gaseous TiCl2(OEt), name: dichloro(ethoxo)titanium
functional: binary-encounter-Bethe (BEB) theory on Hartree-Fock orbitals with an ωB97M-V threshold
remark: not checked against measurements; Hartree-Fock's electronic state may differ from DFT's
electron-impact TICS at 10 eV: 0.290 Å²
electron-impact TICS at 12 eV: 0.682 Å²
electron-impact TICS at 15 eV: 2.25 Å²
electron-impact TICS at 20 eV: 5.92 Å²
electron-impact TICS at 30 eV: 11.0 Å²
electron-impact TICS at 50 eV: 15.3 Å²

gaseous Hf(OiPr)4, name: tetraisopropoxohafnium
functional: binary-encounter-Bethe (BEB) theory on Hartree-Fock orbitals with an ωB97M-V threshold
remark: not checked against measurements; Hartree-Fock's electronic state may differ from DFT's
electron-impact TICS at 10 eV: 0.205 Å²
electron-impact TICS at 12 eV: 0.954 Å²
electron-impact TICS at 15 eV: 3.73 Å²
electron-impact TICS at 20 eV: 12.2 Å²
electron-impact TICS at 30 eV: 25.7 Å²
electron-impact TICS at 50 eV: 37.7 Å²

gaseous SiH2(NMe2)2, name: bis(dimethylamino)silane
functional: binary-encounter-Bethe (BEB) theory on Hartree-Fock orbitals with an ωB97M-V threshold
remark: not checked against measurements
electron-impact TICS at 10 eV: 0.355 Å²
electron-impact TICS at 12 eV: 0.964 Å²
electron-impact TICS at 15 eV: 2.40 Å²
electron-impact TICS at 20 eV: 6.41 Å²
electron-impact TICS at 30 eV: 12.7 Å²
electron-impact TICS at 50 eV: 17.9 Å²

gaseous Si(SiH3)2, name: bis(silyl)silicon
functional: binary-encounter-Bethe (BEB) theory on Hartree-Fock orbitals with an ωB97M-V threshold
remark: not checked against measurements
electron-impact TICS at 10 eV: 0.456 Å²
electron-impact TICS at 12 eV: 1.47 Å²
electron-impact TICS at 15 eV: 3.39 Å²
electron-impact TICS at 20 eV: 6.74 Å²
electron-impact TICS at 30 eV: 10.9 Å²
electron-impact TICS at 50 eV: 13.0 Å²

gaseous HfCl3(NEtMe), name: trichloro(ethylmethylamido)hafnium
functional: binary-encounter-Bethe (BEB) theory on Hartree-Fock orbitals with an ωB97M-V threshold
remark: not checked against measurements; Hartree-Fock's electronic state may differ from DFT's
electron-impact TICS at 10 eV: 0.139 Å²
electron-impact TICS at 12 eV: 0.439 Å²
electron-impact TICS at 15 eV: 2.25 Å²
electron-impact TICS at 20 eV: 7.44 Å²
electron-impact TICS at 30 eV: 14.7 Å²
electron-impact TICS at 50 eV: 20.8 Å²

gaseous RhMe2, name: dimethylrhodium
functional: binary-encounter-Bethe (BEB) theory on Hartree-Fock orbitals with an ωB97M-V threshold
remark: not checked against measurements; Hartree-Fock's electronic state may differ from DFT's
electron-impact TICS at 10 eV: 0.230 Å²
electron-impact TICS at 12 eV: 0.809 Å²
electron-impact TICS at 15 eV: 2.22 Å²
electron-impact TICS at 20 eV: 5.05 Å²
electron-impact TICS at 30 eV: 8.73 Å²
electron-impact TICS at 50 eV: 11.6 Å²

gaseous SnCl2(NMe3), name: dichloro(trimethylamine)tin
functional: binary-encounter-Bethe (BEB) theory on Hartree-Fock orbitals with an ωB97M-V threshold
remark: not checked against measurements
electron-impact TICS at 10 eV: 0.299 Å²
electron-impact TICS at 12 eV: 0.951 Å²
electron-impact TICS at 15 eV: 3.25 Å²
electron-impact TICS at 20 eV: 7.79 Å²
electron-impact TICS at 30 eV: 14.2 Å²
electron-impact TICS at 50 eV: 19.4 Å²

gaseous ZnHPh, name: hydrido(phenyl)zinc
functional: binary-encounter-Bethe (BEB) theory on Hartree-Fock orbitals with an ωB97M-V threshold
remark: not checked against measurements
electron-impact TICS at 10 eV: 0.367 Å²
electron-impact TICS at 12 eV: 1.28 Å²
electron-impact TICS at 15 eV: 3.05 Å²
electron-impact TICS at 20 eV: 6.27 Å²
electron-impact TICS at 30 eV: 10.9 Å²
electron-impact TICS at 50 eV: 14.8 Å²

gaseous SiF3(NH3), name: amminetrifluorosilicon
functional: binary-encounter-Bethe (BEB) theory on Hartree-Fock orbitals with an ωB97M-V threshold
remark: not checked against measurements
electron-impact TICS at 10 eV: 0.207 Å²
electron-impact TICS at 12 eV: 0.412 Å²
electron-impact TICS at 15 eV: 0.672 Å²
electron-impact TICS at 20 eV: 1.51 Å²
electron-impact TICS at 30 eV: 4.03 Å²
electron-impact TICS at 50 eV: 6.65 Å²

gaseous AlCl2(dmp), name: dichloro(3-dimethylaminopropyl)aluminium
functional: binary-encounter-Bethe (BEB) theory on Hartree-Fock orbitals with an ωB97M-V threshold
remark: not checked against measurements
electron-impact TICS at 10 eV: 0.0754 Å²
electron-impact TICS at 12 eV: 0.486 Å²
electron-impact TICS at 15 eV: 2.70 Å²
electron-impact TICS at 20 eV: 7.86 Å²
electron-impact TICS at 30 eV: 15.5 Å²
electron-impact TICS at 50 eV: 21.9 Å²

gaseous Ti(iPr)Cl3, name: trichloro(isopropyl)titanium
functional: binary-encounter-Bethe (BEB) theory on Hartree-Fock orbitals with an ωB97M-V threshold
remark: not checked against measurements; Hartree-Fock's electronic state may differ from DFT's
electron-impact TICS at 10 eV: 0.0381 Å²
electron-impact TICS at 12 eV: 0.265 Å²
electron-impact TICS at 15 eV: 1.77 Å²
electron-impact TICS at 20 eV: 6.45 Å²
electron-impact TICS at 30 eV: 13.0 Å²
electron-impact TICS at 50 eV: 18.4 Å²

gaseous Al(allyl)3, name: tris(allyl)aluminium
functional: binary-encounter-Bethe (BEB) theory on Hartree-Fock orbitals with an ωB97M-V threshold
remark: not checked against measurements
electron-impact TICS at 10 eV: 0.680 Å²
electron-impact TICS at 12 eV: 1.86 Å²
electron-impact TICS at 15 eV: 4.31 Å²
electron-impact TICS at 20 eV: 9.68 Å²
electron-impact TICS at 30 eV: 17.6 Å²
electron-impact TICS at 50 eV: 24.0 Å²